First-principles data

With GFN1-xTB (tight binding), we obtain for Si5Ge3 (P-43m) (at 0.5 GPa) a volume of 22.7 Å³ per atom.